1. F$_{4}$Ge$_{5}$O$_{8}$ (space group P2/m): r2SCAN+rVV10 calculated density 5.59 g cm⁻³, decomposition energy (negative if stable) 18 meV/atom, cohesive energy E$_{c}$ 4.82 eV/atom
2. HfP$_{2}$ (space group Pnma): r2SCAN calculated density 8.11 g cm⁻³, decomposition energy (negative if stable) 6 meV/atom, cohesive energy E$_{c}$ 5.39 eV/atom, D(E$_{F}$) 0.11 per eV per atom [experimental value: density 8.165 g/cm³ (X-ray)]
3. BBiO$_{3}$ (space group P2$_{1}$/c): r2SCAN calculated density 6.78 g cm⁻³, decomposition energy (negative if stable) 0 meV/atom, cohesive energy E$_{c}$ 5.38 eV/atom
4. La2ThN3 (space group I4/mmm): PBE calculated density 8.41 g cm⁻³, decomposition energy (negative if stable) 8 meV/atom, cohesive energy E$_{c}$ 6.50 eV/atom, D(E$_{F}$) 0.28 per eV per atom
5. Cu$_{4}$GdY (space group Imm2): r2SCAN calculated density 7.78 g cm⁻³, decomposition energy (negative if stable) 0 meV/atom, cohesive energy E$_{c}$ 4.18 eV/atom, D(E$_{F}$) 0.62 per eV per atom
6. Ba$_{2}$CuSi (space group Cmcm): r2SCAN calculated density 5.38 g cm⁻³, decomposition energy (negative if stable) 88 meV/atom, cohesive energy E$_{c}$ 3.40 eV/atom, D(E$_{F}$) 0.58 per eV per atom
7. Ca$_{5}$HO$_{4}$ (space group I4/m): r2SCAN+rVV10 calculated density 3.17 g cm⁻³, decomposition energy (negative if stable) 138 meV/atom, cohesive energy E$_{c}$ 5.07 eV/atom, D(E$_{F}$) 0.40 per eV per atom
8. Y3ThN4 (space group Pm-3m): r2SCAN calculated density 7.47 g cm⁻³, cohesive energy E$_{c}$ 6.58 eV/atom, D(E$_{F}$) 0.168 per eV per atom